DFT results

Compound	Case	Theory	Remark	Distance from Zn to its nearest bonded O neighbour [Å]	Length of the longest zinc–oxygen bond [Å]
am-InGaZnO4 with a surface OH concentration of 6.9 per nm²	surface Zn atom (bonded to 4 O; 2.6 Å below the adsorbate-free surface's top heavy atom) beside intact adsorbed ZnCl2, coverage 0.86 per nm²	r2SCAN+rVV10	one small patch, and a learned potential made the glass; the surface is metastable, as it has a lower form; a bond of the surface opens	1.90	2.04
hydroxylated wurtzite ZnO(0001) (5.6 bridging OH/nm²)	surface Zn atom (bonded to 4 O; 1.3 Å below the adsorbate-free surface's top heavy atom; one of 2 alike) beside intact adsorbed EtOH, coverage 0.92 per nm²	r2SCAN+rVV10	the slab has an unscreened polarization field; at best metastable, as a reacted form is lower; a bond of the surface opens	1.97	2.04